Computed values

[PBE+D3(BJ)] Zn2BiBr (zinc bismuth bromide) (space group No. 156) (remark: without LO-TO splitting): highest optical phonon frequency at Γ = 194 cm-1
[DFT-PBE] LuPb2TaO6 (space group R3), on the lattice of LaPb2TaO6: calculated energy band gap = 2.3 eV